First-principles data

Within PBEsol on rescaled r2SCAN geometries, a free-standing 1.22 nm thick (100) film of PtAl (P213) (10 atomic layers, both faces Al/Pt-terminated and cut 0.92 Å above the next Al/Pt layer, with 4.2 N atoms/nm² adsorbed in an ordered layer on the top face) (remark: not checked against measurements) is found to have an adsorption energy per N atom (against ½ N2, negative if bound, without zero-point energy) of 0.68 eV.